First-principles data

DFT-r2SCAN run on Ra3In2UO9 (P-3m1) finished: electron m* (∥ c) = 27 mₑ
r²SCAN+rVV10 run on RaN2H14B2 (#30) finished: conduction-band effective mass along a = 0.55 mₑ, electron effective mass along [010] = 0.56 mₑ, electron m* (∥ c) = 0.71 mₑ
DFT-r2SCAN run on ZnAgPS4 (#82) finished: me* in the ab plane = 1.9 mₑ, electron m* (∥ c) = 3.0 mₑ
r²SCAN+U+rVV10 run on Cr2NaRb3Br9 (#164) finished: me* in the ab plane = 0.49 mₑ, electron m* (∥ c) = 0.71 mₑ
DFT-r2SCAN run on SnZn2Tl3F9 (#164) finished: me* in the ab plane = 1.1 mₑ, electron m* (∥ c) = 0.90 mₑ
r²SCAN+rVV10 run on CsSrPrBr6 (P-31c) finished: me* in the ab plane = 10 mₑ, electron m* (∥ c) = 13 mₑ
r²SCAN+rVV10 run on KMnAs (P4/nmm) finished: me* in the ab plane = 1.4 mₑ, electron m* (∥ c) = 1.3 mₑ
r²SCAN+rVV10 run on Cd2TeSe (#122) finished: me* in the ab plane = 0.10 mₑ, electron m* (∥ c) = 0.098 mₑ
DFT-r2SCAN run on Ti2AlCa3Si3O14F (#2) finished: electron effective mass along [010] = 0.79 mₑ, me* (⊥ bc) = 8.2 mₑ
DFT-r2SCAN run on Ti3Bi3LaO12 (#7) finished: electron m* (∥ c) = 0.62 mₑ, electron effective mass along [010] = 0.67 mₑ
r²SCAN+rVV10 run on TlCdBrCl2 (Cmcm) finished: conduction-band effective mass along a = 0.64 mₑ, electron m* (∥ c) = 0.98 mₑ, electron effective mass along [010] = 1.9 mₑ
r²SCAN+rVV10 run on Rb3CuHg2Cl8 (P-3m1) finished: me* in the ab plane = 0.37 mₑ, electron m* (∥ c) = 0.71 mₑ
DFT-r2SCAN run on FeLaN3 (#12) finished: electron effective mass along a direction 22° from [001] = 2.4 mₑ, electron effective mass me* at 4° to [101] = 3.0 mₑ, electron effective mass along [010] = 3.1 mₑ
r²SCAN+rVV10 run on Cs3Sr2US6 (C2/m) finished: electron effective mass me* at 11° to [10−1] = 3.8 mₑ, electron effective mass along [010] = 8.3 mₑ, electron effective mass me* at 4° to [101] = 9.7 mₑ
r²SCAN+rVV10 run on BeNH (#129) finished: me* in the ab plane = 0.46 mₑ, electron m* (∥ c) = 0.68 mₑ
r²SCAN+rVV10 run on Cs4AsH (#15) finished: electron effective mass me* at 2° to [10−1] = 0.39 mₑ, electron effective mass along [010] = 0.47 mₑ, electron effective mass me* at 22° to [101] = 0.50 mₑ
DFT-r2SCAN run on Ca2SO6H2 (#15) finished: effective electron mass at 19° to the a direction = 0.53 mₑ, electron effective mass at 19° from the normal to the ab plane = 0.54 mₑ, electron effective mass along [010] = 0.56 mₑ
r²SCAN+rVV10 run on Pr2LaK3Te6 (#12) finished: electron effective mass along [010] = 0.46 mₑ, conduction-band effective mass along a = 0.46 mₑ, conduction-band effective mass normal to the (001) plane = 0.69 mₑ
r²SCAN+U run on CoZn3Ca8Si8O28 (#81) finished: me* in the ab plane = 0.47 mₑ, electron m* (∥ c) = 0.55 mₑ
r²SCAN+rVV10 run on Mg3[BPO4(OH)3]2·6H2O (P-1) finished: electron effective mass me* at 15° to [1−10] = 0.51 mₑ, electron effective mass me* at 19° to [111] = 0.53 mₑ, electron effective mass me* at 13° to [11−1] = 0.55 mₑ
DFT-r2SCAN run on Sc3LiNa2Se6 (#12) finished: electron effective mass along [010] = 0.60 mₑ, conduction-band effective mass along a = 0.60 mₑ, conduction-band effective mass normal to the (001) plane = 1.1 mₑ
r²SCAN+U run on Ni2CrTi3P6O24 (#146) finished: electron m* (∥ c) = 19 mₑ
r²SCAN+U run on NiCuF4 (#65) finished: conduction-band effective mass along a = 1.6 mₑ, electron m* (∥ c) = 2.6 mₑ, electron effective mass along [010] = 2.8 mₑ
r²SCAN+rVV10 run on C8H5ClN2O6 (#2) finished: effective electron mass along a direction 5° from [010] = 4.2 mₑ, effective electron mass at 2° to the a direction = 15 mₑ